Simulation summary

r²SCAN run on low-density non-crystalline InGaZnO4 (mass density 4.75 g/cm³), O atom (bonded to 2 In and 1 Zn; 3.20 Å from the defect) at interstitial H (charge -1; as a hydroxyl; nearest metals Ga at 2.3 Å, Zn at 2.4 Å, In at 2.6 Å, Zn at 2.9 Å and In at 3.0 Å) (remark: not checked against measurements; a learned potential made the glass; metals trap two of the electrons, and in HSE06 such forms are almost never as stable as charge +1; without the cell's charged background, about 0.2 eV higher per unit of positive charge; with the core hole its sign may differ) finished: ΔE_B(O 1s, initial state) with respect to the pristine-film O average = 0.02 eV, O 1s binding energy shift in the initial-state approximation, relative to the same atom without the defect = -0.05 eV